[HSE] RbAgTe in P4/nmm, no. 129: calculated band gap = 1.67 eV
[r²SCAN+rVV10] LiBa2Bi3 in P4/nmm: calculated band gap = 0.00 eV
[HSE] Mg2InSbO6 in R3: calculated band gap = 4.07 eV
[an optimally tuned hybrid with spin-orbit coupling] LiNbO3-type ZnSnO3 in R3c: calculated band gap = 3.79 eV; vs expt.: band gap 3.4 eV
[HSE] NaBa3S3Br in R3m, no. 160: calculated band gap = 3.10 eV
[HSE] Li4MoO5 in I4: calculated band gap = 4.34 eV
[r²SCAN] Heusler MgNi2Sb: calculated band gap = 0.00 eV
[r²SCAN] CuAs2Cl in R3m, no. 160: calculated band gap = 0.70 eV